{"formula": "PtCu5(010) surface", "sg": "No. 65", "case": "5.4 Å film", "xc": "r2SCAN", "surface energy [J/m^2]": 1.76}
{"formula": "zinc-blende AlP", "sg": "F-43m", "case": "(110) surface, 11.6 Å film", "xc": "r2SCAN", "surface energy [J/m^2]": 1.04}
{"formula": "GeSiN2O(001) surface", "sg": "No. 4", "case": "19.2 Å film", "xc": "PBE", "remark": "doubtful: it includes the strain energy of another functional's geometry", "surface energy [J/m^2]": 1.50}
{"formula": "LiCoOSe(11-20) surface", "sg": "No. 160", "case": "9.4 Å film", "xc": "PBEsol", "surface energy [J/m^2]": 0.99}
{"formula": "beta-Ga2O3", "sg": "C2/m", "case": "(100) surface, 6.0 Å film", "xc": "revPBE", "remark": "doubtful: it includes the strain energy of another functional's geometry", "surface energy [J/m^2]": 0.23}
{"formula": "α-Hf(10-10) surface", "case": "13.7 Å film", "xc": "MACE-MPA-0 (machine-learned potential)", "surface energy [J/m^2]": 1.83}
{"formula": "HfZr2CN2(010) surface", "sg": "No. 44", "case": "9.2 Å film", "xc": "PET-MAD-S 1.6 (machine-learned potential)", "surface energy [J/m^2]": 1.58}
{"formula": "WMnAs(100) surface", "sg": "No. 129", "case": "9.4 Å film", "xc": "PBEsol", "remark": "doubtful: it includes the strain energy of another functional's geometry", "surface energy [J/m^2]": 2.07}